r2SCAN+rVV10 predicts that TiPt2Cu [P4/mmm, tetragonal] has a DOS within ~0.4 eV of EF of 0.398 states/eV per atom.
hybrid DFT (HSE06) predicts that Pb substituting for Nb in 1T-NbSe2 [P-3m1] (11.1% Pb) (remark: doubtful: a reported test of magnetic order or of stability may not show what is said of it) has a DOS within ~0.4 eV of EF of 0.249 states/eV per atom.
DFT (PBEsol) gives a neutral Sr vacancy in Sr2MgZn4Si3 [P-4m2] (30-atom cell) a DOS within ~0.4 eV of EF of 0.298 states/eV per atom.
DFT (LDA) gives Cu replacing Si in gupeiite (triiron silicide) (1 in 8) a DOS within ~0.4 eV of EF of 1.098 states/eV per atom, a spin polarization near the Fermi level of 20.32 %, a total spin moment per cell of 35.01 Bohr magnetons and a largest on-site spin moment of 2.340 Bohr magnetons.
r2SCAN+D3(BJ)-ATM gives a neutral La interstitial in LaTa4O12 [Im-3m] (34-atom cell) a DOS within ~0.4 eV of EF of 0.136 states/eV per atom.
DFT (PBEsol) gives AlB2-type ytterbium diboride a DOS within ~0.4 eV of EF of 2.870 states/eV per atom.
hybrid DFT (HSE06) gives a neutral Si monovacancy (site 1 of 4) in Ti5Nb5Si6 [Cm, monoclinic] (48-atom cell) a DOS within ~0.4 eV of EF of 0.563 states/eV per atom.
BEEF-vdW predicts that Zr2Co12P7 [P-6, hexagonal] has a DOS within ~0.4 eV of EF of 0.716 states/eV per atom and a largest on-site spin moment of 0.733 Bohr magnetons.
DFT (PBEsol) gives MgIn2 [C2/c] a DOS within ~0.4 eV of EF of 0.397 states/eV per atom, a polycrystalline shear modulus in the Voigt-Reuss-Hill approximation of 15.37 GPa, an aggregate Young's modulus Y (VRH) of 41.42 GPa, a Poisson's ratio (Voigt–Reuss–Hill average) of 0.347, a longitudinal sound speed in the polycrystalline material of 3.315 km s⁻¹ and a S-wave velocity of the polycrystalline material of 1.603 km s⁻¹.
hybrid DFT (HSE06) gives TiAg3Zn12 [P4/mmm, tetragonal] a DOS within ~0.4 eV of EF of 0.237 states/eV per atom.
v2-sregTM gives VIr2 [I41/amd, tetragonal] a DOS within ~0.4 eV of EF of 0.789 states/eV per atom, a spin polarization near the Fermi level of 16.91 % and a largest on-site spin moment of 0.365 Bohr magnetons.
DFT (LDA) predicts that Ni2CuAl4 [R3m] has a DOS within ~0.4 eV of EF of 0.480 states/eV per atom.
DFT (PBEsol) gives Br substituting for O (6-fold site) in SrCu2O3 [Cmmm] (1 in 18) a DOS within ~0.4 eV of EF of 0.321 states/eV per atom.
r2SCAN+D3(BJ) gives Sn substituting for Te in 1T-TiTe2 [P-3m1] (1 in 18) a DOS within ~0.4 eV of EF of 0.522 states/eV per atom.
hybrid DFT (HSE06) gives neutral antisite Cu on the Ni sublattice in Ba2NiCu [R3m, rhombohedral] (28-atom cell) a DOS within ~0.4 eV of EF of 0.640 states/eV per atom.
DFT (r2SCAN) predicts that neutral antisite N on the C sublattice in Hf2Nb2CN3 [P2/m, monoclinic] (32-atom cell) has a DOS within ~0.4 eV of EF of 0.376 states/eV per atom.
HSEsol gives neutral antisite Sr on the Mg sublattice (8-fold site) in Sr4Mg3Al [P4/mmm, tetragonal] (32-atom cell) a DOS within ~0.4 eV of EF of 0.674 states/eV per atom.
HSE12s gives a neutral Ti-on-Ru antisite (next to 4 Al, 1 Nb and 3 Ti) in Ti2NbRu6Al3 [C2/m] (24-atom cell) a DOS within ~0.4 eV of EF of 0.374 states/eV per atom.
hybrid DFT (HSE06) predicts that Sn replacing Si in Zr2Rh3Si [R-3m, rhombohedral] (1 in 4) has a DOS within ~0.4 eV of EF of 0.423 states/eV per atom.
DFT (PBEsol) gives La5Cu4P4O4Cl2 [I4/mmm, tetragonal] a DOS within ~0.4 eV of EF of 0.169 states/eV per atom.
PBEsol+D3(BJ) gives AuInSSe [Cm] a DOS within ~0.4 eV of EF of 0.247 states/eV per atom.
DFT (r2SCAN) predicts that a neutral Ga monovacancy in MnGaSi [I4/mmm, tetragonal] (30-atom cell) has a DOS within ~0.4 eV of EF of 0.566 states/eV per atom.
r2SCAN+D3(BJ)-ATM gives Zr2NbAu [P4/mmm, tetragonal] a DOS within ~0.4 eV of EF of 0.969 states/eV per atom.
MS-PBEl gives neutral antisite P on the Cu sublattice (site 2 of 2) in Zr2Cu2GeSiP2 [P-4m2, tetragonal] (32-atom cell) a DOS within ~0.4 eV of EF of 0.263 states/eV per atom.